Calculated properties

Ru2CoAl3 (P4/nmm) was studied in HISS, where its density of states within about 0.4 eV of the Fermi level equals 0.325 states/eV per atom.

Within WC, Cs1 Fe2 Sb2 (I4/mmm) (remark: doubtful: the cells may differ in a second way, such as a distortion that only some of them made, so their differences needn't come from the stated change) is found to have a density of states within about 0.4 eV of the Fermi level of 0.595 states/eV per atom, a spin polarisation near the Fermi level of 15.08 % and a largest spin moment on one atom of 1.984 μB.

A neutral Y interstitial in Ca4Y3ScTe8 (R-3m) (32-atom cell) was studied in r2SCAN+SOC, where its density of states within about 0.4 eV of the Fermi level equals 0.537 states/eV per atom.

Within PBEsol, tin at the aluminum position (Sn_Al) in Al2 Pt3 Sr1 (P6/mmm) (1 in every 12 substituted) is found to have a density of states within about 0.4 eV of the Fermi level of 0.300 states/eV per atom.

A neutral vacancy on the zinc sublattice (V_Zn) (12-fold site) in La1 Pt4 Zn6 (P-6m2) (supercell size: 33 atoms) was studied in r2SCAN+SOC, where its density of states within about 0.4 eV of the Fermi level equals 0.355 states/eV per atom.

Y substituting for Zr (15-fold site) in Zr3Pd2Zn7 (C2/m) (1 in 9) was studied in HSE06, where its density of states within about 0.4 eV of the Fermi level equals 0.599 states/eV per atom.

Within PBEsol, C1 Mo2 Si2 Y1 (P4/mmm) is found to have a density of states within about 0.4 eV of the Fermi level of 0.537 states/eV per atom.

Silver at the rhodium position (Ag_Rh) (9-fold site) in Rh1 Sn1 Zr1 (P-62c) (1 in every 12 substituted) was studied in vdW-DF2, where its density of states within about 0.4 eV of the Fermi level equals 0.477 states/eV per atom.

A neutral titanium-on-vanadium antisite defect (Ti_V) (site 1 of 2) in Sb2 Ti1 V5 (P-4m2) (supercell size: 32 atoms) was studied in r2SCAN, where its density of states within about 0.4 eV of the Fermi level equals 1.015 states/eV per atom.

Within optB88-vdW, L21 TiMn2Al (remark: doubtful) is found to have a density of states within about 0.4 eV of the Fermi level of 0.781 states/eV per atom, a spin polarisation near the Fermi level of -73.55 % and a largest spin moment on one atom of 1.802 μB.

Within r2SCAN+SOC, Ge substituting for Al in BaCuZnAl (R3m) (1 in 8) is found to have a density of states within about 0.4 eV of the Fermi level of 0.517 states/eV per atom.

Within r2SCAN+D3(BJ)-ATM, a neutral zinc-on-silicon antisite defect (Zn_Si) (5-fold site) in Ca1 Si3 Zn4 (P4/mmm) (supercell size: 32 atoms) is found to have a density of states within about 0.4 eV of the Fermi level of 0.204 states/eV per atom.

Within HSE06, silicon at the rhodium position (Si_Rh) in L12 NbRh3 (doped with 8.33% silicon) is found to have a density of states within about 0.4 eV of the Fermi level of 0.321 states/eV per atom.

Within rVV10, Nb1 Se2 (P63/mmc) is found to have a density of states within about 0.4 eV of the Fermi level of 0.650 states/eV per atom.

Nb1 Pt7 (C2/m) was studied in OFR2, where its density of states within about 0.4 eV of the Fermi level equals 0.815 states/eV per atom.

Mn2BrI5 (Amm2) was studied in vdW-DF2, where its density of states within about 0.4 eV of the Fermi level equals 0.661 states/eV per atom, its spin polarisation near the Fermi level equals 70.38 % and its largest spin moment on one atom equals 3.697 μB.